First-principles data

| compound | case | theory | d(I–Ta) [Å] | vertical distance above the highest heavy atom of the adsorbate-free surface [Å] |
|---|---|---|---|---|
| hydroxylated α-cristobalite SiO2(101) (single silanols, 4.9 OH/nm²) | I atom (bonded to Ta; one of 5 alike) of intact adsorbed TaI5, θ = 0.61 nm⁻² | r2SCAN+rVV10 | 2.68 | 1.5 |